First-principles data

crystal  case  theory  nearest Co neighbor distance of the P solute [angstrom]  nearest Si neighbor distance of the P solute [angstrom]  Bader charge on the P solute atom [e]  site volume of the P solute from Voronoi tessellation [Å3]
P substituting for Si at the Σ9 (221)[1-10] symmetric tilt grain boundary in fluorite CoSi2  most energetically favourable site, 1 impurity atom per 1.27 nm²  r2SCAN  2.16  2.28  -0.66  14.0